DFT results

compound  symmetry  case  theory  remark  change in cell volume [%]
tetragonal CuGeO2  P4/nmm, No. 129  at p = 7.5 GPa  GGA-PBE  -  -7.999
tetragonal ordered K0.5Li0.5HS  P-4m2, No. 115  at p = 4 GPa  GGA-PBEsol  -  -18.14
tetragonal PbHg3SeTe3  P4/mmm, No. 123  at p = 3 GPa  GGA-PBEsol  -  -4.772
rhombohedral Ti2RuFeO6  R3, No. 146  at p = 4.5 GPa  GGA-PBEsol  -  -1.712
rhombohedral BiFeO3  R3m, No. 160  at p = 16 GPa  GGA-PBEsol  -  -10.10
hexagonal Ca3TiCAs2  P-6m2, No. 187  at p = 4 GPa  GGA-PBE  not the ground state  -6.396
hexagonal CaZrAg2Pb2  P-62m, No. 189  at p = 2 GPa  GGA-PBE  -  -2.967
tetragonal ordered Hf0.5Zr0.5O2  P-4m2, No. 115  at p = 9 GPa  GGA-PBEsol  -  -4.100